Simulation summary

2H-silicon carbide, neutral vacancy on the silicon sublattice, 36-atom cell, C-rich | PBEsol | defect formation energy: 7.47 eV
Ga2TeSe (P-6m2), neutral Te vacancy, 32-atom cell, from the pure elements | PBE+D3(BJ) (remark: doubtful) | defect formation energy: 2.22 eV
O3-NaO₂Sc, neutral vacancy on the oxygen sublattice, 28-atom cell, from the pure elements | LAK (remark: doubtful: it includes the strain energy of another functional's geometry) | defect formation energy: 7.34 eV
TiHfCN (R3m), neutral Hf vacancy, 28-atom cell, from the pure elements | MACE-MPA-0 (machine-learned potential) | defect formation energy: 5.19 eV
trigonal Al₆CoCu₂Ni (P3m1, no. 156), neutral vacancy on the aluminum sublattice (next to 3 Cu and 3 Ni), 30-atom cell, from the pure elements | PET-MAD-S 1.6 (machine-learned potential) | defect formation energy: 2.43 eV
trigonal Ba₃O₉Sn₂Zr (P3̄m1, no. 164), neutral vacancy on the barium sublattice (site 2 of 2), 45-atom cell, from the pure elements | AM05 (remark: doubtful: it includes the strain energy of another functional's geometry) | defect formation energy: 9.12 eV
InGaTe2, neutral In-on-Te antisite (next to 3 Ga) in a sheet, 36-atom cell, from the pure elements | PBEsol | defect formation energy: 2.04 eV
orthorhombic BiNb₂O₁₀Ta (Amm2, no. 38), neutral vacancy on the oxygen sublattice (site 3 of 6), 28-atom cell, from the pure elements | PBEsol (remark: doubtful: it includes the strain energy of another functional's geometry) | defect formation energy: -0.72 eV
monoclinic lanthanum oxide (La₂O₃) (C2/m, no. 12), neutral lanthanum self-interstitial, under -2.4% of biaxial strain in the (10-10) plane, 30-atom cell, O-rich | r2SCAN | defect formation energy: 14.73 eV
tetragonal CsO₆Os₂ (I4₁/amd, no. 141), neutral osmium self-interstitial, 36-atom cell, from the pure elements | PBE (remark: doubtful: it includes the strain energy of another functional's geometry) | defect formation energy: 4.26 eV
tetragonal NbO₆Sr₂Ti (P4/mmm, no. 123), neutral vacancy on the oxygen sublattice (next to 2 Nb), 30-atom cell, from the pure elements | r2SCAN | defect formation energy: 6.69 eV
Pb2CdS2Se (P3m1), neutral S-on-Se antisite, 24-atom cell, from the pure elements | PBE (remark: doubtful: it includes the strain energy of another functional's geometry) | defect formation energy: -0.17 eV
GeC3 (P-4m2), neutral Li interstitial, 32-atom cell, C-rich | PET-OMat-S (machine-learned potential) | defect formation energy: 2.24 eV
trigonal CrMoN₄W₂ (P3̄m1, no. 164), neutral vacancy on the tungsten sublattice, 32-atom cell, from the pure elements | r2SCAN (remark: doubtful) | defect formation energy: -1.27 eV
tetragonal Co₂FeNi₄Pt (P4̄m2, no. 115), neutral cobalt-on-iron antisite, 32-atom cell, from the pure elements | r2SCAN+rVV10 (remark: doubtful: it includes the strain energy of another functional's geometry) | defect formation energy: 0.25 eV
tetragonal CaO₉Sr₂Ta₃ (P4/mmm, no. 123), neutral vacancy on the tantalum sublattice (site 1 of 2), 30-atom cell, from the pure elements | MACE-MPA-0 (machine-learned potential) | defect formation energy: 0.56 eV
orthorhombic molybdenum phosphide (MoP) (Amm2, no. 38), neutral phosphorus self-interstitial, under +2% of biaxial strain in the (10-10) plane, 32-atom cell, P-rich | LDA (remark: doubtful: it includes the strain energy of another functional's geometry) | defect formation energy: 3.52 eV
Cd3S2Se (P3m1), neutral S vacancy (site 4 of 4), 36-atom cell, from the pure elements | SevenNet-0+D3(BJ) (machine-learned potential) | defect formation energy: 2.89 eV
calcite-type iron borate, neutral oxygen self-interstitial, 40-atom cell, from the pure elements | PBEsol | defect formation energy: 2.75 eV
Pb2HfTiO6 (Amm2), neutral Pb vacancy, 30-atom cell, from the pure elements | r2SCAN (remark: doubtful: it includes the strain energy of another functional's geometry) | defect formation energy: 5.07 eV
TaW3Se8 (Pmm2), neutral W vacancy (site 3 of 3), 24-atom cell, from the pure elements | PET-OMAD-S (machine-learned potential) (remark: doubtful: it includes the strain energy of another functional's geometry) | defect formation energy: 4.04 eV
tetragonal CdHg₃Se₄ (P4̄2m, no. 111), neutral cadmium self-interstitial, under -0.5% of biaxial strain in the (001) plane, 32-atom cell, from the pure elements | PBEsol+D3 (remark: doubtful: it includes the strain energy of another functional's geometry) | defect formation energy: 1.01 eV
epsilon-dititanium nitride (P4₂/mnm, no. 136), neutral vacancy on the titanium sublattice, 24-atom cell, N-rich | PBEsol | defect formation energy: 1.86 eV
SrGa2 (P6/mmm), neutral Ga vacancy, 24-atom cell, Sr-rich | SevenNet-0 (machine-learned potential) | defect formation energy: 0.44 eV
alpha-SnO (P4/nmm), neutral Sn interstitial, 32-atom cell, O-rich | MACE-MPA-0 (machine-learned potential) (remark: doubtful: it includes the strain energy of another functional's geometry) | defect formation energy: 6.28 eV
monoclinic Hf₂MoPb₂Zr (C2/m, no. 12), neutral vacancy on the zirconium sublattice, 36-atom cell, from the pure elements | PW91 (remark: doubtful: it includes the strain energy of another functional's geometry) | defect formation energy: 2.10 eV
hexagonal Al₃C₃Sc (P6₃/mmc, no. 194), neutral vacancy on the aluminum sublattice (4-fold site), 42-atom cell, from the pure elements | r2SCAN (remark: doubtful) | defect formation energy: 5.85 eV
antifluorite Rb2Te (Fm-3m), neutral Te vacancy, 24-atom cell, Te-rich | r2SCAN+rVV10 (remark: doubtful: it includes the strain energy of another functional's geometry) | defect formation energy: 4.09 eV
monoclinic AlGa₅N₆ (Cm, no. 8), neutral vacancy on the nitrogen sublattice (site 2 of 6), 36-atom cell, from the pure elements | PBE | defect formation energy: 3.68 eV
alpha-copper indium diselenide, neutral copper-on-indium antisite, 32-atom cell, from the pure elements | PBE+D3 (remark: doubtful: it includes the strain energy of another functional's geometry) | defect formation energy: 1.05 eV
tetragonal As₃SeZr₂ (P4mm, no. 99), neutral vacancy on the arsenic sublattice (8-fold site), 24-atom cell, from the pure elements | optB88-vdW (remark: doubtful: it includes the strain energy of another functional's geometry) | defect formation energy: 0.32 eV
orthorhombic B₃C₅Cs (Amm2, no. 38), neutral cesium self-interstitial, 36-atom cell, from the pure elements | SevenNet-0 (machine-learned potential) (remark: doubtful: it relaxed to a cell whose proportions differ from the given one's by over 8%) | defect formation energy: -0.70 eV